marcasite-type ruthenium diarsenide [Pnnm, no. 58], neutral Ru vacancy (VRu), Ru-rich case, periodic cell with 24 atoms / GGA-PBEsol (remark: doubtful: it includes the strain energy of another functional's geometry) / E_form: 2.79 eV
rhombohedral Al₄CuPt₃ [R3, no. 146], neutral Cu vacancy (VCu), relative to the pure elements, supercell of 32 atoms / r2SCAN+SOC (remark: doubtful: it includes the strain energy of another functional's geometry) / E_form: 0.14 eV
rhombohedral CdHgS₂ [R3m, no. 160], neutral interstitial F atom (Fᵢ), relative to the pure elements, supercell of 28 atoms / r2SCAN+rVV10 (remark: doubtful) / E_form: -1.79 eV
In3P2As [P3m1], neutral In-on-P antisite (site 2 of 2), 24-atom cell, from the pure elements / PET-OMat-S (machine-learned potential) / E_form: 2.10 eV
rhombohedral CoRu₃Y₂ [R3̄m, no. 166], neutral Ru vacancy (VRu), relative to the pure elements, supercell of 24 atoms / MACE-MPA-0 (machine-learned potential) / E_form: 1.71 eV
orthorhombic B₄ThTi [Cmmm, no. 65], neutral B vacancy (VB) (site 1 of 3), relative to the pure elements, supercell of 24 atoms / r2SCAN+SOC (remark: doubtful: it includes the strain energy of another functional's geometry) / E_form: 3.03 eV
rhombohedral AlGaO₃ [R32, no. 155], neutral O vacancy (VO) (site 2 of 2), relative to the pure elements, supercell of 40 atoms / SevenNet-0 (machine-learned potential) / E_form: 6.41 eV
monoclinic AlInN₅Sc₃ [Cm, no. 8], neutral N vacancy (VN) (site 3 of 5), relative to the pure elements, supercell of 30 atoms / GGA-PBE / E_form: 2.66 eV
monoclinic NbO₅Ta [Pm, no. 6], neutral Nb vacancy (VNb), relative to the pure elements, supercell of 28 atoms / GGA-PBE (remark: doubtful: it includes the strain energy of another functional's geometry) / E_form: 14.95 eV
hexagonal zinc telluride [P6₃mc, no. 186], neutral Te vacancy (VTe), +1% biaxial (0001) strain, 36-atom supercell, Zn-rich conditions / PBE+D3(BJ) (remark: doubtful: it includes the strain energy of another functional's geometry) / E_form: 2.61 eV
calcite-type GaBO3 [R-3c], neutral B vacancy, 40-atom cell, from the pure elements / MACE-MPA-0 (machine-learned potential) / E_form: 10.30 eV
MgCd3Zn2O6 [P3m1], neutral Cd-on-Zn antisite (site 1 of 2), 36-atom cell, from the pure elements / GGA-PBEsol (remark: doubtful: it includes the strain energy of another functional's geometry) / E_form: 0.70 eV
wurtzite CdO [P63mc], neutral O interstitial, under -1% of biaxial strain in the (0001) plane, 36-atom cell, Cd-rich / AM05 (remark: doubtful: it includes the strain energy of another functional's geometry) / E_form: 3.43 eV
tetragonal CdPd₅Se [P4/mmm, no. 123], neutral Se-on-Cd antisite (SeCd), relative to the pure elements, supercell of 28 atoms / GGA-PBE / E_form: 1.59 eV
smithsonite (ZnCO3) [R-3c], neutral C interstitial, 40-atom cell, from the pure elements / PBE+D3 (remark: doubtful: it includes the strain energy of another functional's geometry) / E_form: 5.02 eV
trigonal Hg₂Sb₂Te₅ [P3̄m1, no. 164], neutral Te vacancy (VTe) (next to 3 Sb), relative to the pure elements, supercell of 36 atoms / PBE+D3(BJ) / E_form: 1.29 eV
Sr2PbO4-type cadmium stannate, neutral Sn-on-Cd antisite (SnCd), relative to the pure elements, supercell of 28 atoms / GGA-PBE / E_form: 0.35 eV
rhombohedral GeRu₄Si₃ [R3, no. 146], neutral Ru vacancy (VRu) (next to 2 Ge, 6 Ru and 5 Si), relative to the pure elements, supercell of 32 atoms / r2SCAN meta-GGA / E_form: 1.42 eV
Co3NiSi8 [I4/mmm], neutral Co interstitial, 24-atom cell, from the pure elements / MACE-MPA-0 (machine-learned potential) / E_form: 0.22 eV
MgGeN2 [R3m], neutral Ge-on-Mg antisite, 28-atom cell, from the pure elements / PET-OMat-S (machine-learned potential) / E_form: 1.99 eV
Ge3Si3N8 [Pm], neutral Si vacancy (site 2 of 3), 28-atom cell, from the pure elements / PET-OMat-S+D3(BJ) (machine-learned potential) / E_form: 11.52 eV
In3GaAs2Sb2 [P-4m2], neutral In vacancy (next to 4 As), 32-atom cell, from the pure elements / MACE-MPA-0 (machine-learned potential) / E_form: 2.00 eV
Ge₂SSe, neutral Se vacancy (VSe) in a sheet, relative to the pure elements, supercell of 32 atoms / GGA-PBEsol (remark: doubtful) / E_form: 2.01 eV
trigonal MgO₄Zn₃ [P3m1, no. 156], neutral interstitial O (Oᵢ), relative to the pure elements, supercell of 32 atoms / r2SCAN meta-GGA (remark: doubtful: it includes the strain energy of another functional's geometry) / E_form: 2.11 eV
trigonal Al₂InP₃ [P3m1, no. 156], neutral P vacancy (VP) (next to 3 Al and 1 In), in-plane biaxial strain of -2.4%, (0001) orientation (pseudocubic {111}), 24-atom simulation cell, elemental phases as reference / MACE-MPA-0+D3(BJ) (machine-learned potential) / E_form: 2.63 eV
trigonal lithium zirconium nitride (Li₂ZrN₂) [P3̄m1, no. 164], neutral Zr vacancy (VZr), relative to the pure elements, supercell of 45 atoms / GGA-PBE / E_form: 10.73 eV
tetragonal GeSiW [I4mm, no. 107], neutral Si vacancy (VSi), relative to the pure elements, supercell of 27 atoms / GGA-PBE / E_form: 1.65 eV
monoclinic C₂HfN₃Zr₄ [Cm, no. 8], neutral N vacancy (VN) (site 3 of 3), relative to the pure elements, supercell of 30 atoms / GGA-PBE / E_form: 3.00 eV
rhombohedral Hf₃N₈Si₃ [R3, no. 146], neutral Hf vacancy (VHf), relative to the pure elements, supercell of 28 atoms / PET-OMat-S (machine-learned potential) / E_form: 10.90 eV
orthorhombic calcium sulfate (CaSO₄) [Pmn2₁, no. 31], neutral Ca vacancy (VCa), relative to the pure elements, supercell of 24 atoms / PBE+D3(BJ) (remark: doubtful: it includes the strain energy of another functional's geometry) / E_form: 11.04 eV
monoclinic zirconia [P2₁/c, no. 14], neutral interstitial O (Oᵢ), Zr-rich case, periodic cell with 24 atoms / GGA-PBEsol / E_form: 6.57 eV
FeAs2 [Pnnm], neutral H interstitial, 24-atom cell, As-rich / GGA-PBEsol / E_form: 0.56 eV